Calculated properties

orthorhombic Cd4SSe2Te in Pmm2, orthorhombic, ε_[010] = +1%, uniaxial by PBEsol -> atomic volume 28.8 Å^3/atom
tetragonal HfTiVN3 in I4mm, tetragonal, under biaxial strain of +0.5% in the (001) plane by PBEsol -> atomic volume 10.0 Å^3/atom